Computed values

At the DFT (PBE) level, hcp Ca [P63/mmc] (started as Cmcm) (remark: doubtful: it includes the strain energy of another functional's geometry) shows an energy relative to the face-centred cubic (fcc) structure of 2.09 meV per atom.
At the DFT (PBEsol) level, body-centered cubic lead (remark: doubtful) shows an energy relative to the face-centred cubic (fcc) structure of 46.90 meV per atom.